compound; symmetry; system; method; result
Al3CoIrNi; Amm2; neutral vacant Co site (VCo), 24 atoms/cell; PBEsol+DMFT; "largest lasting moment of a d shell in the paramagnet 0.285 μB; largest instantaneous moment of a d shell 1.356 μB"
AlSiY; P31m; -; DFT-PBEsol; density of states within about 0.4 eV of the Fermi level 0.396 states/eV per atom
ZnCdO4; P21/c; -; DFT-PBEsol; static permittivity 10.8
scheelite-type calcium molybdenum oxide; I41/a; Fe atom occupying a Ca lattice site (FeCa), 1 out of 4; DFT-PBEsol; substitution energy 6.58 eV